Simulation summary

According to DFT (PBEsol), a sheet of InSbSeTe2 (on the lattice of BiSbSeTe2) (remark: doubtful) has an electron affinity χ of 4.88 eV.
At the HSE06@PBE level, GeS₂ (P6₂22) (cell parameters taken from SiS₂) shows a theoretical direct gap Eg,dir of 2.377 eV.
According to LAK, BaHF (F4̄3m) has a lowest zone-center optical phonon frequency (negative if imaginary) of 193.5 cm-1.
According to DFT (PBEsol), Ga₂LiNaSe₄ (C222₁) ([010] axis strained uniaxially by +0.5%) has a theoretical bandgap of 1.88 eV.
According to r2SCAN meta-GGA, rock-salt InN (remark: doubtful: it includes the strain energy of another functional's geometry) has a formation energy from the elements of 0.08 eV atom⁻¹. As measured, InN (P63mc) has a formation enthalpy of -17 kJ/mol, or -0.09 eV/atom.
According to DFT (PBEsol), Pb2YNbO6 (Fm-3m) has an electron effective mass m* of 0.27 mₑ.
According to PET-OMAD-S+D3(BJ) (machine-learned potential), GeSbSe (Pnna) ((001) biaxial strain, ε = +0.75%) has a V/N of 26.7 Å³ per atom.
At the GW (G₀W₀@PBE) level, InGaSSe (R3m) (+1.6% biaxial strain in the (0001) plane) shows a theoretical bandgap of 1.15 eV.
At the DFT (PBE) level, ZrCa₃CAs₂ (P6̄m2) shows a D(E) averaged from about 0.2 eV below to about 0.2 eV above EF of 0.405 states/eV per atom.
According to DFT (PBEsol), MgV2O4 (I41/amd) (-0.5% biaxial strain in the (001) plane) has an out-of-plane strain ε⊥ for the (001) orientation of 0.641 %.
According to DFT (PBE), DyLiSe₂ (R3̄m) has a D(E) averaged from about 0.2 eV below to about 0.2 eV above EF of 3.513 states/eV per atom, a mean carrier speed at the Fermi energy of 0.175 10⁵ m/s, a spin polarization ratio near the Fermi energy of -99.91 % and a maximum site-projected spin moment of 4.812 μB.
At the MEAM (force field) level, Ni₆FeMn (Fm3̄m) (under biaxial strain of -2.25% in the (001) plane, other dimensions fixed) shows a strain energy of 14.81 meV atom⁻¹ and a mean in-plane stress σ∥ (positive = tensile) of -9.902 GPa.
At the DFT (PBE) level, B₃AlP₂Sb₂ (Amm2) (remark: without LO-TO splitting) shows a highest-frequency Γ mode without LO–TO splitting of 627 cm-1.
According to SCAN, Cr2CN (P-6m2) (-4.5% uniaxial strain along [0001], other dimensions held) has a D(E) averaged from about 0.2 eV below to about 0.2 eV above EF of 0.433 states/eV per atom.
According to DFT (PBE), In₃PSb₂ (Cmcm) (remark: doubtful: the cells may differ in a second way, such as a distortion that only some of them made, so their differences needn't come from the stated change) has a V/N of 26.3 Å³ per atom.
At the EAM (force field) level, W₇Ta (P2/m) shows a V/N of 16.1 Å³ per atom.